At the PET-OMat-S (machine-learned potential) level, RuNi4Si10 (R-3m) shows an elastic tensor component C44 of 37.19 GPa and a Voigt-Reuss-Hill Poisson ratio ν_VRH of 0.390.
According to DFT-r2SCAN, Co3Pd3HfGe4 (#6) has a mean density of states in a window of roughly ±0.4 eV centred on E_F of 0.549 states/eV per atom and an enthalpy of mixing ΔH_mix from the P-6m2 end members Co6HfGe4 and Pd6HfGe4 of 50.95 meV/atom.
According to DFT-r2SCAN, Zr10Ta2AsN11 (P1) has a mean density of states in a window of roughly ±0.4 eV centred on E_F of 0.324 states/eV per atom.
According to DFT-r2SCAN, Mn_{Zn} in zinc-blende ZnO (1 out of 27) has a substitution energy E_sub of -0.43 eV.
At the mBEEF level, P_{In}^0 (site 2 of 4) in In4Al3P6As (#160) (simulation box of 42 atoms) shows a computed largest E_g near the Fermi energy of 0.391 eV and a computed energy of the lowest unoccupied state relative to the highest occupied state of 0.391 eV.
According to DFT-r2SCAN, In4AlAsSb4 (Cm) has an average volume per atom of 32.7 A^3/atom.
At the DFT-r2SCAN level, HfRhPtZn (#119) shows an a of 4.149 Å and a unit cell dimension c of 7.225 Å.
At the r2SCAN+D3(BJ)-ATM+SOC level, Cd_{Ag} (9-fold site) in MgAgSb (#120) (1 out of 8) (remark: doubtful: it includes the strain energy of another functional's geometry) shows a substitution energy E_sub of 0.77 eV.
According to BEEF-vdW, the (100) surface of FeTi2Si2 (P4/mbm) (9.0 Å film) (remark: doubtful) has a work function φ of 4.30 eV.
At the DFT-r2SCAN level, Ag_{i}^0 in BaSr2Ag6 (#191) (vs. pure elements, 27 atoms/cell) shows a defect formation energy of 0.59 eV.
According to DFT (LDA), LaScIn (#129) has a mean density of states in a window of roughly ±0.4 eV centred on E_F of 1.233 states/eV per atom.
According to MACE-MPA-0 (machine-learned potential), Zr5Ti3Co2Ag6 (I4mm) has a bulk modulus of 104 GPa.
At the SOGGA level, S_{As} (site 4 of 8) in In3Ga2Al3As8 (#8) (1 out of 24) (remark: doubtful: it includes the strain energy of another functional's geometry) shows a substitution energy E_sub of 0.08 eV.
At the MACE-MPA-0 (machine-learned potential) level, a neutral Se vacancy in KScSeTe (R3m) (28-atom cell, from the pure elements) shows a defect formation energy of 3.58 eV.
At the WC level, the (101) surface of BaCo2N2 (#140) (film thickness 10.0 Å) shows a mean density of states in a window of roughly ±0.2 eV centred on E_F of 0.498 states/eV per atom.
According to DFT-PBEsol, LiNi2IO6 (#146) has a largest single-site spin moment (m_max) of 1.328 μB.